{"formula": "Nb12MoSn3", "sg": "Pmmm", "case": "(122) surface", "xc": "r²SCAN", "surface formation energy [J m⁻²]": 2.2}
{"formula": "cubic intermetallic Ti3NbFe8Sn4", "sg": "Pm-3m", "case": "(100) surface", "xc": "r²SCAN", "surface formation energy [J m⁻²]": 1.8}
{"formula": "cubic scandium nickel ruthenium silicide (Sc6Ni8Ru8Si7)", "sg": "Fm-3m", "case": "(311) surface, no spin", "xc": "r²SCAN", "surface formation energy [J m⁻²]": 2.3}
{"formula": "cubic NaBaAlTeO6", "sg": "F-43m", "case": "(210) surface", "xc": "r²SCAN", "remark": "may be polar", "surface formation energy [J m⁻²]": 1.1}
{"formula": "Mn2Fe5", "sg": "P-1", "case": "(01-1) surface", "xc": "r²SCAN", "surface formation energy [J m⁻²]": 2.3}
{"formula": "PbPdSe", "sg": "P213", "case": "(110) surface", "xc": "r²SCAN", "surface formation energy [J m⁻²]": 0.5}
{"formula": "tetragonal tellurium dioxide", "sg": "I-42d", "case": "(213) surface", "xc": "r2SCAN+D4", "surface formation energy [J m⁻²]": 0.5}
{"formula": "L12 TiPt3", "sg": "Pm-3m", "case": "(111) surface", "xc": "r²SCAN", "surface formation energy [J m⁻²]": 1.8}